Computed values

PET-OMat-S (machine-learned potential) run on ordered Ba0.5Sr0.5ZrO3 in P4/mmm, No. 123 finished: energy relative to the Amm2 order = 2.150 meV/atom
PET-MAD-S 1.6 (machine-learned potential) run on KLaTi2O6 in P4/mmm, No. 123 (remark: doubtful) finished: energy relative to the Amm2 order = 15.87 meV/atom
PW91 run on HfZrS3O in Immm, Imm2 order with 57% unlike pairs (remark: doubtful: it includes the strain energy of another functional's geometry) finished: energy relative to the Amm2 order = 101.1 meV/atom
DFT-LDA run on Hf3SnO8 in P-43m, No. 215 finished: energy relative to the Amm2 order = -22.71 meV/atom
DFT (PBEsol) run on BAl3As4 in P-43m, No. 215 finished: energy relative to the Amm2 order = -25.41 meV/atom
r2SCAN meta-GGA run on In4Al2B2Sb3As5 in P1, No. 1 finished: energy relative to the Amm2 order = 23.27 meV/atom
DFT (PBE) run on Nb2CN in Cmmm, No. 65, P4/mmm ordering (remark: doubtful: it includes the strain energy of another functional's geometry) finished: energy relative to the Amm2 order = 5.336 meV/atom
DFT (PBEsol) run on ordered Sc0.5In0.5N in P4/mmm, No. 123 (remark: doubtful: it includes the strain energy of another functional's geometry) finished: energy relative to the Amm2 order = 18.11 meV/atom
DFT-LDA run on ordered Hf1.5Zr0.5N in Cc, No. 9 (remark: doubtful: it includes the strain energy of another functional's geometry) finished: energy relative to the Amm2 order = 0.144 meV/atom